With linear response in LDA, we obtain for VS in Pnma a highest Stoner factor of 0.76.